Simulation summary

CF adsorbed on the Ru(0001) surface precovered with 3.9 × 10^14 O atoms/cm², simulation cell of 1.02 nm² in the surface plane | rev-vdW-DF2 | shortest bond from adsorbate C to surface Ru: 2.01 Å | C-F bond length within the adsorbate: 1.34 Å
CH3CH(CH3)C(CH3)CH3 adsorbed on Al/Ru-terminated RuAl(110) | rev-vdW-DF2 (remark: some starts fell apart, so it may be short-lived) | shortest bond from adsorbate C to surface Ru: 2.25 Å | shortest bond from adsorbate H to surface Ru: 1.74 Å | longest C-C bond length within the adsorbate: 1.54 Å | C-H bond length within the adsorbate: 1.29 Å